DFT results

Crystal  Symmetry  Theory  Lowest optical phonon at the zone centre (negative if imaginary) [cm⁻¹]
Zr4NbGa3  I4/mmm  MACE-MPA-0 (machine-learned potential)  81.44